Simulation summary

PBE gives Ge2 Ni1 Ru1 [P4/mmm, #123] (remark: doubtful: it includes the strain energy of another functional's geometry) an enthalpy of formation of -0.1 eV per atom.
PBE predicts that Hf1 N3 Ti2 [P-3m1, #164] has an electronic DOS in a window of about ±0.4 eV centered on the Fermi energy of 0.360 states/eV per atom.
LDA predicts that Al1 As3 Ga1 In3 N2 (010) [Cm, #8] (t_film = 7.8 Å) has a CBM depth below vacuum of 4.5 eV.
PBEsol gives MgScAg2 [P4/mmm] a calculated band gap of 0.0 eV.